Sc₅SnBi₄ in I4/m | HSE | average DOS within approximately ±0.2 eV of the Fermi level: 0.228 states/eV per atom
(100)-oriented YCu₂Ga₂ surface in P4/nmm, t_film = 8.1 Å | GGA-PBEsol | calculated bandgap energy: 0.0 eV
Ca₂Ag₄ZnAl₃ in P4̄m2, Li_Ag (site 3 of 3), 1 of 16 replaced | r²SCAN | average distance from the impurity site to the 5 nearest atoms: 2.605 Å | relative variation of the volume per atom: 0.324 %
(010)-oriented InGaAl₃As₅ surface in Cm, t_film = 6.1 Å | GGA-PBEsol | electron affinity χ: 5.0 eV
Ba₂SrCaP₂O in Immm | HSE | calculated bandgap energy: 1.1 eV
(100)-oriented BaZnBiSb surface in I4/mmm, t_film = 4.5 Å | HISS | ionization potential (IP): 4.7 eV
(100)-oriented BaMg₂O₃ surface in Immm, t_film = 3.5 Å | r²SCAN | calculated bandgap energy: 2.9 eV
NpOI in P4/nmm, sheet, 1 layer | LDA+U | electron affinity χ: 3.6 eV
trivanadium tetrasulfide (V₃S₄) in C2/m, (110) slab, t_film = 15.3 Å | GGA-PBEsol (remark: not the ground state) | vacuum work function: 4.9 eV
(001)-oriented Y₂OS₂ surface in P2₁/c, t_film = 10.1 Å | r²SCAN | calculated minimum direct band gap: 3.043 eV
Na2SiTeO6 in R3, Cl substituting for O (4-fold site), 1 in 24 | r²SCAN | cell spin magnetic moment: 1 μ_B | maximum local spin moment: 0.155 μ_B
Hg2SnGeAsP3 in P1 | MACE-MPA-0+D3(BJ) (machine-learned potential) | volume: 24 Å³/atom
K₂CuNbS₄ in Fddd, Zn_Cu, 1 of 4 replaced | GGA-PBEsol | cell spin magnetic moment: 0.998 μ_B | maximum local spin moment: 0.207 μ_B
NbW₂SnS₈ in P3m1, neutral Vac_W (site 2 of 2), supercell size: 36 atoms | rev-vdW-DF2 | average DOS within approximately ±0.4 eV of the Fermi level: 0.278 states/eV per atom
manganese carbonate (MnCO₃) in P2/c | DFT-LDA (remark: not the ground state) | maximum local spin moment: 4.807 μ_B [expt.: MnCO3 (calcite, R-3c): ordered moment = 5 μB (for Mn)]
In₂Al₂N₃P in P3m1 | TM | average DOS within approximately ±0.2 eV of the Fermi level: 0.151 states/eV per atom